First-principles data

PtNiGe (#59) | DFT-PBEsol (remark: without LO-TO splitting) | maximum zone-center phonon frequency (no LO-TO splitting): 265 cm-1